DFT results

With DFT (r2SCAN), we obtain for an O atom (bonded to 1 In, 2 Ga and 1 Zn; 2.78 Å from the defect) at an O vacancy holding one H (charge -1; as H on metal; the missing O was bonded to 2 In, 1 Ga and 1 Zn; nearest metals Zn at 1.6 Å, Ga at 2.2 Å, In at 2.4 Å, Ga at 3.1 Å and In at 3.3 Å) in non-crystalline InGaZnO4 (remark: not checked against measurements; a learned potential made the glass; metals trap two of the electrons, and in HSE06 such forms are almost never as stable as charge +1; without the cell's charged background, about 0.2 eV higher per unit of positive charge; with the core hole its sign may differ) an initial-state O 1s binding energy relative to the average for oxygen in the defect-free film of 0.07 eV and an initial-state O 1s core-level binding energy shift relative to the same atom in the defect-free structure of 0.17 eV.